Computed values

## Mg$_2$ScBiO$_6$ (R3)
DFT-HSE06 results
CBM effective mass: 0.56 m₀

## Mg3Cd2Zn3Se8 (Cm), at 12 GPa
DFT-PBEsol results
CBM effective mass: 0.14 m₀

## K2MoOCl5 (I4mm)
DFT-r2SCAN results
remark: doubtful
CBM effective mass: 1.98 m₀

## Zr$_2$PtS$_4$Se$_2$ (Cm)
MVS results
remark: doubtful
CBM effective mass: 0.70 m₀

## C$_6$H$_4$BBrO$_2$ (C2/c), biaxial ε$_∥$ = -0.75%, (001) plane
HSE06+D3 results
CBM effective mass: 1.50 m₀

## C$_{18}$H$_4$Cl$_4$As$_4$S$_4$ (P-1)
rVV10 results
CBM effective mass: 2.41 m₀

## AgAlS2 (P3m1), +3% shear strain between [1-100] and [0001]
DFT-r2SCAN results
CBM effective mass: 0.22 m₀

## C$_{10}$H$_{24}$Cu$_2$N$_4$O$_8$ (P-1), P = 2 GPa
TPSS results
remark: not the ground state; doubtful
CBM effective mass: 3.39 m₀